Compound & Case & Functional & Instantaneous restoring force experienced by Cl at time 10.13 fs [eV/Å] & Instantaneous restoring force experienced by Cl at time 22.49 fs [eV/Å] & Instantaneous restoring force experienced by Cl at time 37.92 fs [eV/Å] & Instantaneous restoring force experienced by Cl at time 58.24 fs [eV/Å] & Instantaneous restoring force experienced by Cl at time 82.09 fs [eV/Å] & Instantaneous restoring force experienced by Cl at time 113.89 fs [eV/Å] \\
\hline
(100) silicon substrate, originally bare with buckled dimers in a p(2×2) pattern, that has taken up 5.1 × 10¹⁴ Cl atoms cm⁻² & recoil ejection of Cl from the surface, kick along the outward normal to the Cl atom, which has 1 Cl-Si bond to the surface and is outermost, 1.18 nm² cell at 0 K, one trajectory after a recoil of 5.105 eV & r²SCAN molecular dynamics & 2.71 & 2.38 & 1.85 & 1.00 & 0.47 & 0.23 \\